When the (110) surface of HfNF (#216) (9.1 Å film) is calculated with AM05, the calculated band gap is 3.2 eV.
When W3GeSi5 (Fmm2) is calculated with PBEsol, the lattice constant a is 4.555 Å, the lattice constant b is 13.66 Å, the lattice constant c is 7.875 Å, the density is 10.36 g/cm³, the mean distance to the nearest neighbour is 2.593 Å and the shortest distance between two atoms is 2.578 Å.